Calculated properties

With r²SCAN, we obtain for a ScRu/diamond(100) stack an interface energy of 3.12 J/m².

Calculations on PtGa2 on β-Ga2O3(001) with r²SCAN yield an interface energy of 1.26 J/m².

Calculations on MgAu on BAs(001) with r²SCAN yield an interface energy of 0.53 J/m².

With r²SCAN, we obtain for an IrGa/AlGaN2(0001) stack an interface energy of 1.40 J/m².

Calculations on V3Rh on CdZnTe2(001) with r²SCAN yield an interface energy of 1.35 J/m².

With r²SCAN, we obtain for a ZrOs/SiGe(100) stack an interface energy of 0.85 J/m².

Calculations on a Sn/4H-SiC(000-1) stack with r²SCAN yield an interface energy of 1.68 J/m².

Calculations on a Tb/BP(001) stack with r²SCAN yield an interface energy of -2.32 J/m².

With r²SCAN, we obtain for a Zr2Cu/β-Ga2O3(010) stack an interface energy of -2.96 J/m².

Calculations on a Ta3B4/InAlAs2(110) stack with r²SCAN yield an interface energy of 2.07 J/m².

Calculations on a Tm/4H-SiC(0001) stack with r²SCAN yield an interface energy of 0.33 J/m².

Calculations on Ru2Si on ZnS(110) with r²SCAN yield an interface energy of 1.49 J/m².

Calculations on RuB2 on Ga2AsSb(001) with r²SCAN yield an interface energy of 1.33 J/m².

With r²SCAN, we obtain for V3Pd on GaP(110) an interface energy of 0.48 J/m².

Calculations on a PdH/Si(100) stack with r²SCAN yield an interface energy of -0.90 J/m².

With r²SCAN, we obtain for TaSi2 on Si(001), with segregated Ba an interface energy of 1.44 J/m².